Crystal & Space group & Case & Method & Remark & Result \\
\hline
InGaZnO$_4$ & - & recoiling O atom, layered, Ga/Zn-ordered structure, axes b < a < c, bonded to 2 Ga and 2 Zn, 182-atom cell at 0 K, kicked about 3° off the line of one of its bonds, towards that neighbour, 3° from pointing at a bonded neighbour, 82° from the c axis, on a line that passes 0.1 Å from the Ga atom 1.9 Å ahead, one trajectory after a recoil of 35.7 eV & r2SCAN molecular dynamics & may be off, as a trajectory didn't conserve energy well & distance of the struck atom from its site (at 312.73 fs) 4.60 Å; distance of the struck atom from its site (at 470.23 fs) 4.47 Å; distance of the struck atom from its site (at 702.72 fs) 4.76 Å \\
hexagonal GaN & P6$_3$mc & recoiling Ga atom, one trajectory in a 192-atom wurtzite supercell at 0 K, primary knock-on atom bound to 4 N and given 51.4 eV of kinetic energy, impulse approx. 3° from [10$\bar{1}$0] and 59° from aiming at a bonded neighbour, launch line offset 0.6 Å from the N atom 3.7 Å ahead & r2SCAN molecular dynamics & - & distance of the struck atom from its site (at 57.77 fs) 4.18 Å; distance of the struck atom from its site (at 87.71 fs) 4.63 Å; distance of the struck atom from its site (at 129.51 fs) 4.73 Å; distance of the struck atom from its site (at 195.94 fs) 4.73 Å; distance of the struck atom from its site (at 291.35 fs) 4.77 Å; distance of the struck atom from its site (at 434.03 fs) 4.57 Å \\
HfO$_2$ & - & recoiling O atom, baddeleyite-type monoclinic phase with a < b < c and β = 99°, 192-atom cell, T = 0 K, one run, primary knock-on atom bonded to 3 Hf, launched with 24.8 eV at ~3° off [001] and 69° from head-on with a bonded neighbour, aimed to miss the O atom 2.6 Å ahead by 1.0 Å & r2SCAN molecular dynamics & may be off, as a trajectory didn't conserve energy well & distance of the struck atom from its site (at 311.49 fs) 4.15 Å; distance of the struck atom from its site (at 468.99 fs) 4.79 Å; distance of the struck atom from its site (at 701.48 fs) 4.58 Å \\